Computed values

PET-OMat-S (machine-learned potential) gives Gd3Pd2Rh4In3 intermetallic (space group Imm2) (remark: doubtful: the cell and its end members may not have kept one structure) an enthalpy of mixing ΔH_mix from the Fm-3m end members GdPd2In and GdRh2In of 16.98 meV per atom.